Simulation summary

At the r2SCAN+rVV10 level, a platinum adatom on niobium (100) shows a shortest distance to an Nb atom at the transition state of the lowest-barrier hop of 2.49 angstrom, a height h at the TS of the most favorable hop, above the top atom of the clean surface of 2.10 angstrom, a Bader charge in the transition state (TS) of the easiest hop of -1.00 e and an abs(ms) of the adatom from Hirshfeld partitioning, saddle point of the lowest-barrier hop of 0.00 Bohr magnetons.